DFT results

At the GGA-PBEsol level, La$_{2}$CuSi (Pmmm, orthorhombic) (remark: without LO-TO splitting) shows a top zone-centre optical mode of 235 cm-1.
According to RPA@r²SCAN, TaW3 (Immm) has a formation energy from the elements of -0.08 eV per atom.
According to HSE, CaPt$_{2}$Ge$_{2}$ (I4/mmm, tetragonal) has an average volume per atom of 19.0 A^3/atom.
At the PET-OMat-S (machine-learned potential) level, Cd$_{3}$HgTe$_{4}$ (R3m, rhombohedral) (+0.75% uniaxial strain along [1-100]) shows an E$_{strained}$ − E$_{unstrained}$ of 0.232 meV atom⁻¹ and a uniaxial stress (tension positive) of 0.273 GPa.
At the SevenNet-l3i5 (machine-learned potential) level, Sn$_{7}$C (Pm, monoclinic) (+3.6% shear strain between [001] and [010]) (remark: without LO-TO splitting) shows a top zone-centre optical mode of 388 cm-1.
At the GGA-PBEsol level, LiSc$_{2}$AuO$_{2}$Te$_{2}$ (P$\bar{4}$m2, tetragonal) shows an average volume per atom of 17.4 A^3/atom.
At the r²SCAN+D3(BJ) level, ZnAlAsO (Pca21) (remark: without LO-TO splitting) shows a top zone-centre optical mode of 647 cm-1.
According to HSE, Cu$_{2}$ZnSiS$_{2}$Se$_{2}$ (Fmm2, orthorhombic) has a longest Si–neighbour distance in the first coordination sphere of 2.282 Å.
According to GGA-PBEsol, KNaIn$_{2}$Si$_{2}$ (P4mm, tetragonal) has a formation energy from the elements of 0.03 eV per atom.
At the GGA-PBEsol level, VTiSiC3 (P3m1) shows a density of states N(E) averaged over approximately E$_{F}$ ± 0.2 eV of 0.430 states/eV per atom, a G$_{VRH}$ of 50.00 GPa, a polycrystalline Young's modulus (Hill) of 138.4 GPa, a single-crystal elastic constant C11 of 341.3 GPa, a single-crystal elastic constant C12 of 138.6 GPa and a single-crystal elastic constant C13 of 117.2 GPa.
At the MS2 level, CdHg2ZnTeS3 (Cm) (remark: doubtful: it includes the strain energy of another functional's geometry) shows a mixing energy relative to CdHg$_{2}$ZnTe$_{4}$ and CdHg$_{2}$ZnS$_{4}$ in the Cm structure of 54.72 meV atom⁻¹.
At the GGA-PBEsol level, Ge$_{5}$Sn (I$\bar{4}$m2, tetragonal) shows an average volume per atom of 24.7 A^3/atom.
At the GGA-PBEsol level, ZrTa2C (Cmmm) (-1% biaxial strain in the (001) plane) shows a lowest optical phonon frequency at Γ (imaginary shown as negative) of 110.2 cm-1.
At the LDA (VWN)+SOC level, SrAl2C2 (P-3m1) shows a CBM effective mass of 0.35 m_0.
According to r²SCAN+rVV10, Hf$_{3}$TaTi$_{6}$Ir$_{2}$ (R3m, rhombohedral) has a density of states N(E) averaged over approximately E$_{F}$ ± 0.4 eV of 1.095 states/eV per atom.
At the r²SCAN level, Na$_{2}$Mg$_{2}$PSb (P4mm, tetragonal) shows an average volume per atom of 24.2 A^3/atom.
According to r²SCAN+rVV10, RuCoAl (Cmcm, orthorhombic) (+1.6% biaxial strain in the (001) plane) has a net magnetic moment μ of 0.92 μ_B/atom.
According to HSE, orthorhombic zirconium molybdate (-0.8% biaxial strain in the (001) plane) has a calculated electronic band gap of 4.64 eV.
At the MACE-MPA-0 (machine-learned potential) level, LuScNb$_{2}$O$_{8}$ (I$\bar{4}$m2, tetragonal) shows a lowest optical phonon frequency at Γ (imaginary shown as negative) of -79.33 cm-1.
At the SevenNet-0 (machine-learned potential) level, Sr$_{2}$ZrPbO$_{6}$ (P2$_{1}$/c, monoclinic) shows a S-wave velocity of the polycrystalline material of 3.100 km/s and a Debye temperature from elastic wave velocities of 419.3 K.
At the r²SCAN level, iron sulfarsenide (P2$_{1}$/c, monoclinic) (at 4.5 GPa) shows a Debye temperature from elastic wave velocities of 630.8 K.
At the SevenNet-0 (machine-learned potential) level, BaAu$_{2}$GaGe (I$\bar{4}$m2, tetragonal) shows a lowest optical phonon frequency at Γ (imaginary shown as negative) of 46.24 cm-1.
According to r²SCAN, YPt$_{2}$NiB (P4/mmm, tetragonal) has a mass per unit volume of 12.17 g/cc, a mean nearest-neighbor separation of 2.257 Å, an a-axis length of 4.314 Å, a lattice parameter c of 4.022 Å and an average Pt-site bond length (2 nearest neighbors) of 2.157 Å.
According to r²SCAN, CrIr$_{3}$ (Pm$\bar{3}$m, cubic) (-1.5% biaxial strain in the (110) plane) has an average volume per atom of 13.5 A^3/atom.
At the r²SCAN level, Hf$_{6}$NiSb$_{2}$ (P$\bar{6}$2m, hexagonal) (on the lattice of Hf6NiGa2) shows a lowest optical phonon frequency at Γ (imaginary shown as negative) of 92.06 cm-1.
According to GGA-PBEsol, Bi2O2Se (I4/mmm) (-3% biaxial strain in the (110) plane) has a (110) out-of-plane strain of 1.838 %.
At the MACE-MPA-0 (machine-learned potential) level, ZrTiSi (I4/mmm) shows a compression modulus of 132 GPa.
At the r²SCAN level, inverse Heusler Mn$_{2}$CoSi (F$\bar{4}$3m, cubic) (remark: doubtful) shows an average volume per atom of 11.2 A^3/atom.
According to r²SCAN-L, pentacopper silicide (P$\bar{6}$2m, hexagonal) has an average volume per atom of 11.8 A^3/atom.
According to HSE, sodium tetraselenophosphate (Pmn2$_{1}$, orthorhombic) (on the lattice of Ag3PSe4) has a calculated lowest direct band-gap energy E$_{dir}$ of 2.479 eV.
At the r²SCAN level, Pd$_{2}$InCu$_{3}$ (P4/mmm, tetragonal) shows an average volume per atom of 14.2 A^3/atom.
According to r²SCAN, CuAl2Se4 (I-42m) has a formation energy from the elements of -0.75 eV per atom.